Formula & Space group & Case & Theory & Mean atomic volume [A^3/atom] \\
\hline
CoNi$_3$O$_4$ & Cmmm, no. 65 & under uniaxial strain of +1% in the [001] direction & rigid-ion Morse (force field) & 9.3 \\
Ni$_2$Ge & P6$_3$/mmc, no. 194 & - & vdW-DF & 12.7 \\
YGa3O6 & R3 & -2% biaxial strain in the (0001) plane & GGA-PBE & 10.8 \\
ordered Mg$_{0.5}$Zn$_{0.5}$O & P$\bar{6}$m2, no. 187 & under uniaxial strain of +0.8% in the [0001] direction & r²SCAN & 11.2 \\